r2SCAN with the coupling to phonons run on BaCd in #221 finished: electronic specific heat coefficient γ calculated with r2SCAN = 4.81 mJ/(mol K²)
r2SCAN+rVV10, for the best-conducting or the mean polarisation run on KTh2Se6 in #71 finished: photon energy at which the interband ε2 reaches 1 for the best-conducting or the mean polarization = 1.48 eV